DFT results

formula  case  theory  remark  log10 θ_eq of the intact molecule at 250 °C, neglecting reactions
amorphous SiO2 with 4.1 OH per nm²  tetrakis(dimethylamido)hafnium adsorbed on a full inhibitor layer of 1,2,4-triazole (bound by triazole + OH* → C2H2N3* + H2O; 3.4 per nm²), 1.45 nm² cell, gas at 10 Pa  transition-state theory on r²SCAN+rVV10  not checked against measurements; one patch of a glass that a learned potential made; the slab has a lower form; with estimated vibrations  -8.2